Computed values

DFT-r2SCAN gives orthorhombic Sc3AlC4 (space group Immm) a density of 3.77 g/cm³, a cohesive energy of 6.33 eV/atom and a states at Fermi level of 0.22 per eV per atom.
DFT-r2SCAN gives Cs8Cu7Br16 (space group Immm) a density of 3.82 g/cm³, an energy above competing phases of 37 meV/atom and a cohesive energy of 2.97 eV/atom.
As measured, Ag2SnSe3 (cubic) has a density of 7.05 g/cm³ (synthesized at 6.5 GPa and 1000 C, X-ray density). r²SCAN+rVV10 gives Ag2SnSe3 (space group Imm2) a density of 5.79 g/cm³, a cohesive energy of 3.24 eV/atom and a states at Fermi level of 0.031 per eV per atom.
DFT-r2SCAN predicts that triclinic Li5V3Te7O30 (space group P1) has a density of 4.65 g/cm³, an energy above competing phases of 37 meV/atom and a cohesive energy of 4.29 eV/atom.
DFT-PBE predicts that monoclinic Ba2Lu3F13 (space group C2/m) has a density of 6.48 g/cm³ and a cohesive energy of 5.67 eV/atom.
DFT-r2SCAN predicts that tetragonal KLaTcO4 (space group P4/nmm) has a density of 5.30 g/cm³, an energy above competing phases of 70 meV/atom and a cohesive energy of 5.59 eV/atom.
DFT-r2SCAN predicts that orthorhombic Mn2FeGa (space group Cmcm) has a density of 7.40 g/cm³, a cohesive energy of 3.60 eV/atom and a states at Fermi level of 0.64 per eV per atom.
DFT-r2SCAN predicts that tetragonal SrRu4O8 (space group I4/m) has a density of 7.32 g/cm³, a cohesive energy of 5.26 eV/atom and a states at Fermi level of 0.393 per eV per atom.
DFT-r2SCAN predicts that perovskite CaRhO3 (space group Pnma) has a density of 5.63 g/cm³, an energy above competing phases of 25 meV/atom, a cohesive energy of 5.10 eV/atom and a states at Fermi level of 0.35 per eV per atom.
r²SCAN+rVV10 gives monoclinic Hg11Ga4P4Cl16 (space group C2/m) a density of 5.25 g/cm³, an energy above competing phases of -42 meV/atom and a cohesive energy of 2.46 eV/atom.
DFT-r2SCAN predicts that GdMgSn (space group I4/mmm) has a density of 6.38 g/cm³, an energy above competing phases of -61 meV/atom, a cohesive energy of 3.65 eV/atom and a states at Fermi level of 0.33 per eV per atom.
DFT-r2SCAN gives Cu2MgTcO4 (space group C2/c) a density of 5.57 g/cm³, an energy above competing phases of -12 meV/atom and a cohesive energy of 4.96 eV/atom.